{"formula": "ZrCoBC", "case": "(100)-oriented film, about 10 Å thick (on the ordered crystal's own axes)", "xc": "HSE", "density of states within about 0.2 eV of the Fermi level [states/eV per atom]": 0.257}
{"formula": "FrLiMgTe₂", "sg": "I4̄m2", "case": "(100) slab, 13.9 Å film", "xc": "HSE", "computed band gap [eV]": 2.6}
{"formula": "HfTa3C2As2", "sg": "P3m1", "xc": "r²SCAN", "lattice constant a [Å]": 3.348, "lattice constant c [Å]": 11.96, "density [g/cm³]": 12.80, "mean distance to the nearest neighbour [Å]": 2.343, "shortest distance between two atoms [Å]": 2.229}
{"formula": "FeCoPt2", "sg": "I4/mmm", "xc": "GGA-PBEsol", "volume [Å³/atom]": 13}
{"formula": "ordered Mg₀.₁₂₅Zn₀.₈₇₅O", "sg": "C2/m", "xc": "HSE", "computed widest gap near the Fermi level [eV]": 2.998, "computed gap between filled and empty levels [eV]": 2.998}
{"formula": "Sc₂Ti₂Sn₂O", "sg": "I4/mmm", "case": "neutral N in an interstitial position, 35-atom cell, from the pure elements", "xc": "r2SCAN+D3(BJ)-ATM", "formation energy [eV]": -1.4}
{"formula": "CuMnTe₂", "sg": "P4̄m2", "xc": "r²SCAN", "lattice constant a [Å]": 4.278, "lattice constant c [Å]": 6.060}
{"formula": "Sr₂AgAl", "sg": "P2₁/m", "case": "(010) slab, 9.3 Å film", "xc": "LDA", "remark": "doubtful: it includes the strain energy of another functional's geometry", "surface energy [J/m2]": 0.8}